DFT results

Calculations on a neutral Si vacancy in Y3PdZn3Si2 (P31m) (27-atom cell) with mBEEF yield a density of states within about 0.4 eV of the Fermi level of 0.423 states/eV per atom.

Calculations on the v$_{\mathrm{Bi}}$ (q = 0) defect in Bi$_2$PtSc$_6$ (P31m) (27-atom simulation cell) with DFT (r2SCAN) yield a density of states within about 0.4 eV of the Fermi level of 1.123 states/eV per atom.

With DFT (LDA), we obtain for Sc6Zn5Si (Cmmm) a density of states within about 0.4 eV of the Fermi level of 0.748 states/eV per atom.

Calculations on Ga$_4$AuPt$_3$Ba$_2$ (P$\bar{4}$m2) with r2SCAN+SOC yield a density of states within about 0.4 eV of the Fermi level of 0.522 states/eV per atom.

With r2SCAN+D3(BJ), we obtain for Ag$_2$AuS$_2$ (I4/mmm) a density of states within about 0.4 eV of the Fermi level of 0.218 states/eV per atom.

With DFT (r2SCAN), we obtain for the Si$_{\mathrm{As}}$ defect (4-fold site) in RhIrLaAs$_2$ (Cmme) (1 out of 12) a density of states within about 0.4 eV of the Fermi level of 0.560 states/eV per atom.

Calculations on the Ba$_{\mathrm{i}}$ (q = 0) defect in IrBa$_2$O$_6$ (Fm$\bar{3}$m) (72-atom simulation cell) with HSE03 yield a density of states within about 0.4 eV of the Fermi level of 0.543 states/eV per atom.

Calculations on AgPd$_5$P (P4/mmm) with DFT (r2SCAN) yield a density of states within about 0.4 eV of the Fermi level of 0.472 states/eV per atom.